Simulation summary

gallium(III) arsenide (GaAs), arsenic monovacancy (VAs), charge 0, spin 1/2, about Cs symmetry, nucleus: As with 4 Ga at 2.45 to 2.49 Å, 2.49 Å from the atom with the most spin by DD-PBE0 on HSE06 geometries (remark: this charge is never the stable one) → CQ(⁷⁵As) 24.3 MHz, Voronoi spin population of the atom 0.050 electrons